DFT results

V2WO8 in P1; PBEsol; calculated bandgap 0.34 eV
SiC2N4 in Pn-3m, biaxially strained by +1% in the (001) plane; PBEsol; cell volume per atom 21.2 Å^3/atom
AgCu7 in Fm-3m; r²SCAN; electronic density of states near the Fermi level (within about 0.2 eV) 0.306 states/eV per atom; VRH shear modulus G 57.03 GPa; VRH Young's modulus 152.0 GPa; C11 189.6 GPa; C12 132.5 GPa; C44 90.38 GPa
NiW7 in Im-3m; EAM (force field); polycrystalline P-wave velocity 5.033 km/s; transverse acoustic velocity v_T in polycrystalline form 2.796 km/s; Debye temperature Θ_D from the average sound velocity 371.7 K
CaMgPd2Si2 in P-3m1; mBEEF (remark: doubtful: it includes the strain energy of another functional's geometry); formation enthalpy -0.70 eV per atom
ordered Zr0.5Ti0.5Co in Fm-3m, biaxially strained by -1.6% in the (111) plane; PET-OMat-S (machine-learned potential); strain energy 4.341 meV atom⁻¹; average in-plane stress (σ_xx + σ_yy)/2 (tensile > 0) -2.803 GPa
HfBi2PbO6 in R3; PBEsol; harmonic mean of the directional hole effective masses 1.000 m₀
LaNaRb2F6 in I4/m; TASK (remark: doubtful); harmonic mean of the directional hole effective masses 6.344 m₀